DFT results

HfSnS2Te2 (P-3m1), neutral tin vacancy, 24-atom host supercell, chemical potentials taken from the elemental phases by OFR2 (remark: doubtful: it includes the strain energy of another functional's geometry) -> formation energy E_f 3.26 eV
distrontium copper trioxide (Immm), rhenium substitutional on strontium, 1 in every 10 substituted by GGA-PBEsol -> substitution energy 4.26 eV
Na2AgCl3 (I4/mmm) by PET-MAD-S 1.6 (machine-learned potential) -> Hill shear modulus 14.55 GPa, Young's modulus E in the Hill approximation 38.31 GPa, elastic stiffness coefficient c11 52.12 GPa, elastic stiffness coefficient c12 30.67 GPa, elastic stiffness coefficient c13 20.28 GPa, elastic stiffness coefficient c33 66.12 GPa
Mg6In2Ga (P-62m), (10-10) surface plane, slab thickness = 20.8 Å by GGA-PBEsol -> E_surf 0.70 J m-2
AgGa2Al3 (C2/m), (010) surface, 13.0 Å film by HSE06 hybrid DFT -> DOS within ~0.2 eV of EF 0.311 states/eV per atom
Cu6SbAsSe8 (Amm2) by mBEEF (remark: doubtful: it includes the strain energy of another functional's geometry) -> formation energy from the elements -0.09 eV/atom
Al2V2O7 (C2/c), (001) surface, 4.8 Å film by r2SCAN meta-GGA -> electron affinity (EA) 4.59 eV
W2MoGe2Si4 (I4mm) by rMS-RPBEl -> DOS within ~0.2 eV of EF 0.104 states/eV per atom